Simulation summary

Al2AuPtCa (No. 129), neutral Au-on-Ca antisite defect, 30-atom cell, from the pure elements / HSE (remark: doubtful: it includes the strain energy of another functional's geometry) / E_form 2.42 eV
BaYB12 (Fm-3m), neutral Y interstitial, 56-atom cell / GGA-PBEsol / density of electronic states g(E) within roughly 0.4 eV on either side of the Fermi level 0.124 states/eV per atom
RhScGe (No. 62) / GGA-PBEsol / density of electronic states g(E) within roughly 0.4 eV on either side of the Fermi level 0.481 states/eV per atom
(110) Be2SeTe surface (No. 122), 7.6 Å film / HSE / surface formation energy 0.46 J/m2
TiZr3Cd8O16 (No. 3) / GGA-PBEsol / electron effective mass m* 0.35 mₑ
Ga3Al5Ge4O20 (No. 1) / GGA-PBEsol / formation energy per atom -2.34 eV/atom
In2CaBa2Sb4 (No. 12), neutral Ba-site vacancy, 36-atom cell / DFT-LDA / density of electronic states g(E) within roughly 0.4 eV on either side of the Fermi level 0.212 states/eV per atom
PdMoTi2 (No. 123), Mo-site Hf, 1 in 8 / r²SCAN+rVV10 / substitutional energy 0.79 eV
InZnMoF6 (No. 149), neutral F-site vacancy, 27-atom cell, from the pure elements / r²SCAN / E_form 5.30 eV
(100) ScYAs surface (No. 129), 4.1 Å film / MS-PBEl (remark: doubtful: it includes the strain energy of another functional's geometry) / surface formation energy 1.10 J/m2
GaPtSc (No. 157) / r²SCAN+D3(BJ)-ATM+SOC / density of electronic states g(E) within roughly 0.4 eV on either side of the Fermi level 0.525 states/eV per atom
In2YBa (No. 123) / OFR2 / density of electronic states g(E) within roughly 0.4 eV on either side of the Fermi level 0.656 states/eV per atom
(110) CuAgScY surface (No. 99), 11.9 Å film / r²SCAN+SOC (remark: doubtful: it includes the strain energy of another functional's geometry) / surface formation energy 1.16 J/m2
(001) Co4Cr surface (No. 87), 5.2 Å film / r²SCAN (remark: doubtful: the cells may be in different spin or electronic states, so their differences needn't come from the stated change) / surface formation energy 2.45 J/m2
ZnPbO2 (No. 99) / DFT-LDA / atomic volume 16.5 Å³/atom
AlAu (No. 129), neutral Al-site vacancy, 32-atom cell / GGA-PBEsol / density of electronic states g(E) within roughly 0.4 eV on either side of the Fermi level 0.223 states/eV per atom
Nb3TiC2N2 (No. 139), neutral C-on-N antisite defect, 32-atom cell, from the pure elements / r²SCAN+D3(BJ)-ATM+SOC / E_form 1.06 eV
infinite-layer CuBaO2, neutral Ba-site vacancy, 32-atom cell / r²SCAN+D4 / density of electronic states g(E) within roughly 0.4 eV on either side of the Fermi level 0.475 states/eV per atom
CuHgSI (Pna21), (100) surface, 10.6 Å film / r²SCAN / conduction band minimum below the vacuum level 4.00 eV
(100) Sn3RuSr surface (No. 107), 7.2 Å film / HSE / density of electronic states g(E) within roughly 0.2 eV on either side of the Fermi level 0.560 states/eV per atom
YNi2GeP (I4mm), Si substituting for Ge, 1 in 5 / r²SCAN+rVV10 / density of electronic states g(E) within roughly 0.4 eV on either side of the Fermi level 0.480 states/eV per atom
La2AsTe (No. 166), neutral Te-on-As antisite defect, 28-atom cell, from the pure elements / GGA-PBEsol / E_form 0.02 eV
Ir4Ta2ScYSb4 (No. 6) / TPSS (remark: doubtful: it includes the strain energy of another functional's geometry) / formation energy per atom -0.69 eV/atom
Ti2HfSb, (001) film, about 8 Å thick (on the ordered crystal's own axes), with Ta for the outermost Ti / r²SCAN / density of electronic states g(E) within roughly 0.2 eV on either side of the Fermi level 0.896 states/eV per atom